Calculated properties

Formula; Symmetry; Case; Method; Remark; Result
SnSSe; P2/m; sheet, 1 layer; HSEsol; -; electron affinity (EA) 5.05 eV
Sr2TaN3; C2/c; As substituting for N (site 1 of 4), 1 in 12; HSE; -; "cell length a 6.287 Å; b lattice parameter 11.24 Å; c lattice constant 12.95 Å; mean dopant-site bond length (CN = 2) 2.514 Å; volumetric strain based on volume per atom 7.293 %"
(0001) InCa₃N₃ surface; P6₃/m; slab thickness = 5.0 Å; HISS+SOC; -; calculated lowest direct bandgap 2.395 eV
(100) InPt₂Y surface; P2₁/m; slab thickness = 10.5 Å; PET-MAD-S 1.6 (machine-learned potential); -; surface formation energy 0.95 J m⁻²
WRu3Al2; P4/mmm; -; PET-OMat-S (machine-learned potential); -; V/N 14.1 Å3/atom
Au3Cu; Pm-3m; Rh substituting for Cu, 1 in 8; r²SCAN; -; ΔE_sub 0.67 eV
Sn₂SrCs₂Se₄; C2/m; -; SevenNet-0 (machine-learned potential); -; V/N 36.6 Å3/atom
(112̄0) ordered In₀.₂Ga₀.₈As₀.₂Sb₀.₈ surface; R3m; slab thickness = 4.3 Å; DFT-LDA; doubtful: it includes the strain energy of another functional's geometry; surface formation energy 0.52 J m⁻²
Nb₄MgO₁₀; P1; Ti replacing Nb (TiNb) (site 4 of 4), sublattice concentration 1/8; HSE; doubtful: it includes the strain energy of another functional's geometry; ΔE_sub -0.89 eV
(001) NaCl-type TmSb surface; -; slab thickness = 12.2 Å; MACE-MPA-0 (machine-learned potential); -; surface formation energy 0.59 J m⁻²
Pd₂Sc₂Ge₃; P2₁/m; -; HSE; -; DOS near EF (about ±0.4 eV) 0.368 states/eV per atom
Al₂YLa; Fm3̄m; neutral Y-site vacancy (VY), 32 atoms per supercell; HSE; -; DOS near EF (about ±0.4 eV) 0.361 states/eV per atom
Ag2Cu3Al2; C2/m; (001) surface, 20.8 Å film; GGA-PBEsol; -; vacuum work function 4.35 eV
Nb3W2Mo2; R-3m; -; GGA-PBEsol; without LO-TO splitting; highest optical phonon frequency at Γ 256 1/cm
D022 Al₃V; I4/mmm; As replacing vanadium (As_V), sublattice concentration 1/9; HSE; -; DOS near EF (about ±0.4 eV) 0.206 states/eV per atom
Mn₁₂Ge₅; R32; neutral Mn on the Ge site (MnGe) (10-fold site), 34-atom cell, Mn-rich growth conditions; r²SCAN; -; E_f 1.39 eV
NbK₃Se₂Te₂; Fmm2; -; WC; doubtful: it includes the strain energy of another functional's geometry; ΔHf -0.98 eV/atom
Ge3C2; Imm2; (110) surface, 4.9 Å film; r²SCAN; -; DOS near EF (about ±0.2 eV) 0.314 states/eV per atom
Ni3Pt5Si8Ge8; I4/mmm; -; r²SCAN; -; calculated VBM–CBM gap 0.00 eV
ordered Cs₂Rb₀.₅K₀.₅As; P6̄m2; -; GGA-PBEsol; -; calculated VBM–CBM gap 0.00 eV
AlScLa₂O₆; P2₁/c; Ca replacing Sc (CaSc), sublattice concentration 1/4; GGA-PBEsol; -; ΔE_sub 4.68 eV
AgAu₄Pd₄; I4/mmm; -; PET-MAD-S 1.6 (machine-learned potential); -; V/N 16.4 Å3/atom
CuRh₅; P4/mmm; -; SOGGA; doubtful: it includes the strain energy of another functional's geometry; ΔHf 0.05 eV/atom
In₂Ni₆N; P4/mmm; neutral In-site vacancy (VIn), relative to the pure elements, supercell of 36 atoms; PET-MAD-S 1.6 (machine-learned potential); -; E_f 2.20 eV